We ran r2SCAN+rVV10 on K₃Ac₃US₈ (R-3m) and found that its average volume per atom is 31.8 Å³/atom.